Simulation summary

[DFT (LDA)] MnCo2AuN (P4/mmm, no. 123): formation energy = -0.20 eV/atom
[r2SCAN+D3(BJ)-ATM] Na2YAuI5Br (P1, no. 1): formation energy = -1.49 eV/atom